DFT results

Formula & Symmetry & Theory & Remark & Magnetization M [μB per atom] \\
\hline
Pd4Pt2SnSi2 & Pm & r²SCAN & - & 0.00 \\
trigonal Ba₃MgSi₂O₈ & P-3m1 & r²SCAN & - & 0.00 \\
RuAs & Pnma & HSE & the magnetic order is undecided & 0.00 \\
hexagonal rhodium monoboride (RhB) & P-6m2 & r²SCAN & - & 0.00 \\
monoclinic Pt₂GaGeSe₈ & C2/m & r²SCAN+D4 & the magnetic order is undecided & 0.06 \\
orthorhombic BeGeAs₂ & Pna2₁ & r²SCAN & - & 0.00 \\
orthorhombic Ca-Hg-In compound Ca₂Hg₅In & Pmmn & r²SCAN+rVV10 & - & 0.00 \\
olivine-type CaYGaO₄ & - & r²SCAN & - & 0.00 \\
tetragonal Fe₅B₂As & I4/mcm & r²SCAN & the magnetic order is undecided & 0.00 \\
rhombohedral magnesium cadmium nitride Mg₂CdN₂ & R-3m & r²SCAN+rVV10 & - & 0.00 \\
rhombohedral lithium lanthanum arsenide Li₃LaAs₂ & R-3m & r²SCAN & - & 0.00 \\
orthorhombic cobalt orthovanadate (Co₃V₂O₈) & Cmce & r²SCAN+U & - & 0.69 \\
monoclinic Pb₂PtHfSn₂O₁₂ & P2/c & HSEsol & - & 0.00 \\
monoclinic EuIn₁₆Ga₁₈GeAs₃₆ & Pm & r²SCAN+rVV10 & the magnetic order is undecided & 0.10 \\
La12Cu11CoO36 & P-1 & HSE & the magnetic order is undecided & 0.03 \\
tetragonal lead rhodium sulfide Pb₁₅RhS₃₂ & I4 & HSE & - & 0.01 \\
trigonal hafnium zirconium nitride Hf₉Zr₁₂N₂₂ & P-3m1 & r²SCAN & - & 0.00 \\
monoclinic LiCaV₃MoO₁₂ & C2/m & r²SCAN+rVV10 & - & 0.00 \\
trigonal calcium lanthanum palladium fluoride Ca₁₀LaPd₁₀F₆₃ & P3 & GGA-PBEsol & - & 0.00 \\
TaTeSe & P-3m1 & GGA-PBEsol & - & 0.00 \\
trigonal titanium tungsten nitride Ti₃W₇N₁₂ & P-31m & r²SCAN & the magnetic order is undecided & 0.04 \\
monoclinic thallium indium zirconium oxide Tl₃InZr₂O₁₀ & P2₁/m & r²SCAN & - & 0.00 \\
triclinic lithium zinc indium sulfide LiZn₃InS₅ & P1 & r²SCAN & - & 0.00 \\
Na₃Sc₂V₃O₁₂ garnet & - & r²SCAN & - & 0.00 \\
tetragonal zinc nickel oxide Zn₂NiO₄ & P4₁22 & r²SCAN & - & 0.00 \\
YbGaAlSe2S2 & P4 & r²SCAN & - & 0.00 \\
Hg5Cd11P32 & P1 & r²SCANh & - & 0.00 \\
trigonal LiGdMg₂Mo₆O₁₆ & P3m1 & r²SCAN+U & - & 0.00 \\
cubic Th-Ru compound ThRu & Pm-3m & r²SCAN & - & 0.00 \\
triclinic Zn₁₆Ge₁₅BiSb₃₁Te & P1 & HSEsol & - & 0.00 \\
Ge3Mo4N3 & P63/mcm & r²SCAN & - & 0.00 \\
triclinic Li₄RuH₄F & P-1 & r²SCAN+rVV10 & - & 0.00 \\